- β-LiSn, r2SCAN structure: PBEsol + Boltzmann transport with a constant mean free path (remark: not checked against measurements) transverse Lorentz-force magnetoresistance Δρ/ρ (mean over three axes, B × MFP = 100 T nm) 4.3 %, transverse Lorentz-force magnetoresistance Δρ/ρ (mean over three axes, B × MFP = 1000 T nm) 95 %, orbital Δρ$_∥$/ρ$_0$ averaged over three axes at Bℓ = 100 T·nm 2.5 %, orbital Δρ$_∥$/ρ$_0$ averaged over three axes at Bℓ = 1000 T·nm 36 %
- CsCl-type OsAl, r2SCAN structure: PBEsol + Boltzmann transport with a constant mean free path (remark: not checked against measurements) transverse Lorentz-force magnetoresistance Δρ/ρ (mean over three axes, B × MFP = 100 T nm) 0.57 %, transverse Lorentz-force magnetoresistance Δρ/ρ (mean over three axes, B × MFP = 1000 T nm) 15 %, orbital Δρ$_∥$/ρ$_0$ averaged over three axes at Bℓ = 100 T·nm 0.12 %, orbital Δρ$_∥$/ρ$_0$ averaged over three axes at Bℓ = 1000 T·nm 2.8 %
- Mg2Ir5BeB2 in P4/mbm, r2SCAN structure: LAK + Boltzmann transport with a constant mean free path (remark: not checked against measurements) transverse Lorentz-force magnetoresistance Δρ/ρ (mean over three axes, B × MFP = 100 T nm) 5.6 %, transverse Lorentz-force magnetoresistance Δρ/ρ (mean over three axes, B × MFP = 1000 T nm) 120 %, orbital Δρ$_∥$/ρ$_0$ averaged over three axes at Bℓ = 100 T·nm 4.7 %, orbital Δρ$_∥$/ρ$_0$ averaged over three axes at Bℓ = 1000 T·nm 74 %
- Zr$_4$Al$_3$ in P6/mmm, r2SCAN structure: r2SCAN + Boltzmann transport with a constant mean free path (remark: not checked against measurements) transverse Lorentz-force magnetoresistance Δρ/ρ (mean over three axes, B × MFP = 100 T nm) 1.9 %, transverse Lorentz-force magnetoresistance Δρ/ρ (mean over three axes, B × MFP = 1000 T nm) 61 %, orbital Δρ$_∥$/ρ$_0$ averaged over three axes at Bℓ = 100 T·nm 0.60 %, orbital Δρ$_∥$/ρ$_0$ averaged over three axes at Bℓ = 1000 T·nm 13 %
- KSn$_2$ in P6$_3$/mmc, r2SCAN structure: r2SCAN + Boltzmann transport with a constant mean free path (remark: not checked against measurements) transverse Lorentz-force magnetoresistance Δρ/ρ (mean over three axes, B × MFP = 100 T nm) 2.4 %, transverse Lorentz-force magnetoresistance Δρ/ρ (mean over three axes, B × MFP = 1000 T nm) 51 %, orbital Δρ$_∥$/ρ$_0$ averaged over three axes at Bℓ = 100 T·nm 1.1 %, orbital Δρ$_∥$/ρ$_0$ averaged over three axes at Bℓ = 1000 T·nm 17 %
- TaZn$_2$ in P6$_3$/mmc, r2SCAN structure: r2SCAN+SOC + Boltzmann transport with a constant mean free path (remark: not checked against measurements) transverse Lorentz-force magnetoresistance Δρ/ρ (mean over three axes, B × MFP = 100 T nm) 1.6 %, transverse Lorentz-force magnetoresistance Δρ/ρ (mean over three axes, B × MFP = 1000 T nm) 52 %, orbital Δρ$_∥$/ρ$_0$ averaged over three axes at Bℓ = 100 T·nm 0.51 %, orbital Δρ$_∥$/ρ$_0$ averaged over three axes at Bℓ = 1000 T·nm 12 %
- β-MgPd3 in Pm-3m, r2SCAN structure: PBEsol + Boltzmann transport with a constant mean free path (remark: not checked against measurements) transverse Lorentz-force magnetoresistance Δρ/ρ (mean over three axes, B × MFP = 100 T nm) 2.0 %, transverse Lorentz-force magnetoresistance Δρ/ρ (mean over three axes, B × MFP = 1000 T nm) 44 %, orbital Δρ$_∥$/ρ$_0$ averaged over three axes at Bℓ = 100 T·nm 0.67 %, orbital Δρ$_∥$/ρ$_0$ averaged over three axes at Bℓ = 1000 T·nm 13 %
- ZrAu3 in Pmmn, r2SCAN structure, axes a < c < b: PBEsol + Boltzmann transport with a constant mean free path (remark: not checked against measurements) transverse Lorentz-force magnetoresistance Δρ/ρ (mean over three axes, B × MFP = 100 T nm) 1.9 %, transverse Lorentz-force magnetoresistance Δρ/ρ (mean over three axes, B × MFP = 1000 T nm) 41 %, orbital Δρ$_∥$/ρ$_0$ averaged over three axes at Bℓ = 100 T·nm 1.0 %, orbital Δρ$_∥$/ρ$_0$ averaged over three axes at Bℓ = 1000 T·nm 17 %
- YCI in C2/m, r2SCAN structure, axes b < a < c: r2SCAN + Boltzmann transport with a constant mean free path (remark: not checked against measurements; without dispersion, so weakly bound layers or chains may lie too far apart) transverse Lorentz-force magnetoresistance Δρ/ρ (mean over three axes, B × MFP = 100 T nm) 1.8 %, transverse Lorentz-force magnetoresistance Δρ/ρ (mean over three axes, B × MFP = 1000 T nm) 57 %, orbital Δρ$_∥$/ρ$_0$ averaged over three axes at Bℓ = 100 T·nm 1.2 %, orbital Δρ$_∥$/ρ$_0$ averaged over three axes at Bℓ = 1000 T·nm 25 %
- Pd2As in P-62m, r2SCAN structure: PBEsol + Boltzmann transport with a constant mean free path (remark: not checked against measurements) transverse Lorentz-force magnetoresistance Δρ/ρ (mean over three axes, B × MFP = 100 T nm) 1.9 %, transverse Lorentz-force magnetoresistance Δρ/ρ (mean over three axes, B × MFP = 1000 T nm) 54 %, orbital Δρ$_∥$/ρ$_0$ averaged over three axes at Bℓ = 100 T·nm 0.73 %, orbital Δρ$_∥$/ρ$_0$ averaged over three axes at Bℓ = 1000 T·nm 11 %
- BaZn2Sn2 in P4/nmm, r2SCAN structure: PBEsol + Boltzmann transport with a constant mean free path (remark: not checked against measurements) transverse Lorentz-force magnetoresistance Δρ/ρ (mean over three axes, B × MFP = 100 T nm) 4.9 %, transverse Lorentz-force magnetoresistance Δρ/ρ (mean over three axes, B × MFP = 1000 T nm) 120 %, orbital Δρ$_∥$/ρ$_0$ averaged over three axes at Bℓ = 100 T·nm 2.5 %, orbital Δρ$_∥$/ρ$_0$ averaged over three axes at Bℓ = 1000 T·nm 22 %
- CaPt2Ge2 in P4/nmm, r2SCAN structure: PBEsol + Boltzmann transport with a constant mean free path (remark: not checked against measurements) transverse Lorentz-force magnetoresistance Δρ/ρ (mean over three axes, B × MFP = 100 T nm) 2.9 %, transverse Lorentz-force magnetoresistance Δρ/ρ (mean over three axes, B × MFP = 1000 T nm) 83 %, orbital Δρ$_∥$/ρ$_0$ averaged over three axes at Bℓ = 100 T·nm 1.1 %, orbital Δρ$_∥$/ρ$_0$ averaged over three axes at Bℓ = 1000 T·nm 23 %
- RbAu$_4$In$_6$ in P$\bar{6}$m2, r2SCAN structure: r2SCAN + Boltzmann transport with a constant mean free path (remark: not checked against measurements) transverse Lorentz-force magnetoresistance Δρ/ρ (mean over three axes, B × MFP = 100 T nm) 3.8 %, transverse Lorentz-force magnetoresistance Δρ/ρ (mean over three axes, B × MFP = 1000 T nm) 82 %, orbital Δρ$_∥$/ρ$_0$ averaged over three axes at Bℓ = 100 T·nm 1.4 %, orbital Δρ$_∥$/ρ$_0$ averaged over three axes at Bℓ = 1000 T·nm 22 %
- AuSb2 in Pa-3, r2SCAN structure: HSE06 + Boltzmann transport with a constant mean free path (remark: not checked against measurements) transverse Lorentz-force magnetoresistance Δρ/ρ (mean over three axes, B × MFP = 100 T nm) 1.8 %, transverse Lorentz-force magnetoresistance Δρ/ρ (mean over three axes, B × MFP = 1000 T nm) 41 %, orbital Δρ$_∥$/ρ$_0$ averaged over three axes at Bℓ = 100 T·nm 1.0 %, orbital Δρ$_∥$/ρ$_0$ averaged over three axes at Bℓ = 1000 T·nm 24 %
- Y$_2$Ni$_{12}$P$_7$ in P$\bar{6}$, r2SCAN structure: LAK + Boltzmann transport with a constant mean free path (remark: not checked against measurements) transverse Lorentz-force magnetoresistance Δρ/ρ (mean over three axes, B × MFP = 100 T nm) 2.3 %, transverse Lorentz-force magnetoresistance Δρ/ρ (mean over three axes, B × MFP = 1000 T nm) 79 %, orbital Δρ$_∥$/ρ$_0$ averaged over three axes at Bℓ = 100 T·nm 1.1 %, orbital Δρ$_∥$/ρ$_0$ averaged over three axes at Bℓ = 1000 T·nm 22 %
- V$_3$B$_4$ in Immm, r2SCAN structure, axes a < b < c: r2SCAN + Boltzmann transport with a constant mean free path (remark: not checked against measurements) transverse Lorentz-force magnetoresistance Δρ/ρ (mean over three axes, B × MFP = 100 T nm) 1.3 %, transverse Lorentz-force magnetoresistance Δρ/ρ (mean over three axes, B × MFP = 1000 T nm) 34 %, orbital Δρ$_∥$/ρ$_0$ averaged over three axes at Bℓ = 100 T·nm 0.74 %, orbital Δρ$_∥$/ρ$_0$ averaged over three axes at Bℓ = 1000 T·nm 17 %
- Zr$_5$AgIn$_3$ in P6$_3$/mcm, r2SCAN structure: r2SCAN + Boltzmann transport with a constant mean free path (remark: not checked against measurements) transverse Lorentz-force magnetoresistance Δρ/ρ (mean over three axes, B × MFP = 100 T nm) 5.9 %, transverse Lorentz-force magnetoresistance Δρ/ρ (mean over three axes, B × MFP = 1000 T nm) 110 %, orbital Δρ$_∥$/ρ$_0$ averaged over three axes at Bℓ = 100 T·nm 3.5 %, orbital Δρ$_∥$/ρ$_0$ averaged over three axes at Bℓ = 1000 T·nm 46 %
- YMgZn in P$\bar{6}$2m, r2SCAN structure: LAK + Boltzmann transport with a constant mean free path (remark: not checked against measurements) transverse Lorentz-force magnetoresistance Δρ/ρ (mean over three axes, B × MFP = 100 T nm) 2.8 %, transverse Lorentz-force magnetoresistance Δρ/ρ (mean over three axes, B × MFP = 1000 T nm) 60 %, orbital Δρ$_∥$/ρ$_0$ averaged over three axes at Bℓ = 100 T·nm 1.4 %, orbital Δρ$_∥$/ρ$_0$ averaged over three axes at Bℓ = 1000 T·nm 27 %
- shandite-type Ni$_3$Sn$_2$S$_2$, r2SCAN structure: HSE06 + Boltzmann transport with a constant mean free path (remark: not checked against measurements) transverse Lorentz-force magnetoresistance Δρ/ρ (mean over three axes, B × MFP = 100 T nm) 1.4 %, transverse Lorentz-force magnetoresistance Δρ/ρ (mean over three axes, B × MFP = 1000 T nm) 47 %, orbital Δρ$_∥$/ρ$_0$ averaged over three axes at Bℓ = 100 T·nm 1.1 %, orbital Δρ$_∥$/ρ$_0$ averaged over three axes at Bℓ = 1000 T·nm 26 %
- CrB-type ZrPt, r2SCAN structure, axes a < c < b: PBEsol + Boltzmann transport with a constant mean free path (remark: not checked against measurements; the lattice has imaginary phonons at 295 K in one or more functionals) transverse Lorentz-force magnetoresistance Δρ/ρ (mean over three axes, B × MFP = 100 T nm) 1.8 %, transverse Lorentz-force magnetoresistance Δρ/ρ (mean over three axes, B × MFP = 1000 T nm) 38 %, orbital Δρ$_∥$/ρ$_0$ averaged over three axes at Bℓ = 100 T·nm 0.78 %, orbital Δρ$_∥$/ρ$_0$ averaged over three axes at Bℓ = 1000 T·nm 14 %
- LuCuSi in P6$_3$/mmc, r2SCAN structure: r2SCAN+SOC + Boltzmann transport with a constant mean free path (remark: not checked against measurements) transverse Lorentz-force magnetoresistance Δρ/ρ (mean over three axes, B × MFP = 100 T nm) 3.0 %, transverse Lorentz-force magnetoresistance Δρ/ρ (mean over three axes, B × MFP = 1000 T nm) 81 %, orbital Δρ$_∥$/ρ$_0$ averaged over three axes at Bℓ = 100 T·nm 0.35 %, orbital Δρ$_∥$/ρ$_0$ averaged over three axes at Bℓ = 1000 T·nm 7.3 %
- Li$_2$ZnSi in P6$_3$/mmc, r2SCAN structure: r2SCAN + Boltzmann transport with a constant mean free path (remark: not checked against measurements) transverse Lorentz-force magnetoresistance Δρ/ρ (mean over three axes, B × MFP = 100 T nm) 2.4 %, transverse Lorentz-force magnetoresistance Δρ/ρ (mean over three axes, B × MFP = 1000 T nm) 54 %, orbital Δρ$_∥$/ρ$_0$ averaged over three axes at Bℓ = 100 T·nm 0.22 %, orbital Δρ$_∥$/ρ$_0$ averaged over three axes at Bℓ = 1000 T·nm 3.3 %
- Hf$_2$Ni$_3$Si$_4$ in Cmce, r2SCAN structure, axes a < c < b: PBEsol + Boltzmann transport with a constant mean free path (remark: not checked against measurements) transverse Lorentz-force magnetoresistance Δρ/ρ (mean over three axes, B × MFP = 100 T nm) 2.0 %, transverse Lorentz-force magnetoresistance Δρ/ρ (mean over three axes, B × MFP = 1000 T nm) 49 %, orbital Δρ$_∥$/ρ$_0$ averaged over three axes at Bℓ = 100 T·nm 0.79 %, orbital Δρ$_∥$/ρ$_0$ averaged over three axes at Bℓ = 1000 T·nm 16 %
- LuNiP in P6$_3$/mmc, r2SCAN structure: HSE06 + Boltzmann transport with a constant mean free path (remark: not checked against measurements) transverse Lorentz-force magnetoresistance Δρ/ρ (mean over three axes, B × MFP = 100 T nm) 0.61 %, transverse Lorentz-force magnetoresistance Δρ/ρ (mean over three axes, B × MFP = 1000 T nm) 17 %, orbital Δρ$_∥$/ρ$_0$ averaged over three axes at Bℓ = 100 T·nm 0.11 %, orbital Δρ$_∥$/ρ$_0$ averaged over three axes at Bℓ = 1000 T·nm 3.9 %